Simulation summary

Task: estimate the PET-OMAD-S (machine-learned potential) result for Al₂GaP₂As (I4mm, #107) (biaxially strained by +1.5% in the (110) plane, cell otherwise fixed).
Answer: energy relative to the unstrained cell 5.228 meV/atom and mean in-plane stress, positive in tension 3.234 GPa

Task: estimate the DFT-r2SCAN result for orthorhombic BaCu₂Se₂ (-1.5% (001) biaxial strain).
Answer: median energy of the optical transitions 4.307 eV, energy relative to the unstrained cell 4.000 meV/atom and mean in-plane stress, positive in tension -1.910 GPa

Task: estimate the HSEsol result for La2BiTe (Pmmn).
Answer: density of states within about 0.4 eV of the Fermi level 0.410 states/eV per atom

In the lab, unstrained ZnTiO3 (R-3) shows a band gap of 3.1 eV.
Q: What does DFT-HSE06 give for LiNbO3-type ZnTiO₃ (under +1.5% shear between [0001] and [1-100])?
A: The calculated smallest direct gap is 4.617 eV, the energy relative to the unstrained cell is 0.496 meV/atom and the shear stress is 1.025 GPa.

Task: estimate the DFT-PBEsol result for FeCo₈ (I4/mmm, #139) (under uniaxial strain of -2% in the [100] direction) (remark: doubtful).
Answer: energy relative to the unstrained cell 4.118 meV/atom

Q: What does DFT-HSE06 give for Y₃Pt₃Sn (Cmcm, #63) (remark: doubtful: it includes the strain energy of another functional's geometry)?
A: The energy of formation is -1.23 eV per atom.

Task: estimate the PET-OMat-S (machine-learned potential) result for Co₃Ni₂Si₅ (P4/mmm, #123).
Answer: shear modulus (Hill average) 29.80 GPa, Young's modulus (Hill average) 85.00 GPa, elastic constant C11 206.9 GPa, elastic constant C12 195.0 GPa, elastic constant C13 176.7 GPa and elastic constant C33 214.7 GPa

Q: What does rVV10 give for Rn (P6₃/mmc, #194)?
A: The volume is 59.1 Å³ per atom.

Task: estimate the DFT-PBEsol result for Y₆In₃O₂ (I4/mmm, #139) (+1.6% (001) biaxial strain).
Answer: volume 24.2 Å³ per atom

Experimentally, unstrained Ge (Fd-3m) has a refractive index of 4 (rounded).
Task: estimate the DFT-PBEsol result for 4H-Ge (P63/mmc) (+4.5% shear strain between [11-20] and [1-100]) (remark: doubtful: the k-mesh, or the interpolation on it, may be too coarse).
Answer: reflectance at 589 nm 48.70 % and refractive index at 589 nm 4.812

Q: What does DFT-PBEsol give for VMnIrRh (Pmmm, #47) (remark: doubtful)?
A: The volume is 12.9 Å³ per atom.

Task: estimate the r2SCAN+rVV10 result for Mo2TiS6 (P-31m) (on the lattice of Hf2TiS6).
Answer: density of states within about 0.2 eV of the Fermi level 0.481 states/eV per atom, spin polarisation near the Fermi level 98.59 % and largest spin moment on one atom 1.682 μB

Task: estimate the LDA (VWN) result for FeCo3N (Pm-3m) (+2.4% uniaxial strain along [110]).
Answer: net moment 1.44 μB per atom

Q: What does DFT-r2SCAN give for Sr₂LuBiO₆ (C2/m, #12) (+1.6% (010) biaxial strain)?
A: The hole mass (harmonic mean over directions) is 1.257 m_e, the energy relative to the unstrained cell is 5.811 meV/atom and the mean in-plane stress, positive in tension is 4.197 GPa.

Task: estimate the DFT-PBEsol result for Ba₂Lu₂Se₅ (Ima2, #46).
Answer: calculated band gap 1.46 eV

Q: What does SevenNet-0 (machine-learned potential) give for Rh₃IrAl₄ (P4/mmm, #123)?
A: The energy of formation is -1.07 eV per atom.

Task: estimate the mBEEF result for Hf₂O (P-3m1, #164).
Answer: volume 14.9 Å³ per atom

Q: What does DFT-HSE06 give for UCo₄Al (F-43m, #216)?
A: The volume is 12.6 Å³ per atom.

Q: What does DFT-PBEsol give for Hf₃Pt (Pm-3n, #223)?
A: The volume is 19.0 Å³ per atom.

Task: estimate the DFT (LDA) result for BaAgSbO₄ (P-42c, #112) (remark: doubtful: it includes the strain energy of another functional's geometry).
Answer: energy of formation -1.44 eV per atom

Q: What does r2SCAN+D3(BJ) give for C₁₀H₈BF₂N₂ (P-1, #2)?
A: The lowest optical phonon at the zone centre (negative if imaginary) is 36.58 cm⁻¹.

Task: estimate the v2-sregTM result for Pt₃Pd₂In (Fddd, #70).
Answer: density of states within about 0.4 eV of the Fermi level 0.834 states/eV per atom

Q: What does SG4 give for Cu₉In₂Ge (I4/mmm, #139) (ordered I4/mmm structure with 56% unlike-atom pairs) (remark: doubtful: it includes the strain energy of another functional's geometry)?
A: The energy relative to the P4/mmm order is 3.939 meV/atom.

Q: What does DFT-PBEsol give for Pt₄CuAl₃ (P2/m, #10) (remark: without LO-TO splitting)?
A: The top optical phonon is 345 cm⁻¹.